Computed values

According to RPBE//rev-vdW-DF2, the surface reaction C2H6_ads → C2H5_ads + H_ads on single-crystal Ru(10-11) has a transition-state energy referenced to the vapor-phase reactant of 0.94 eV.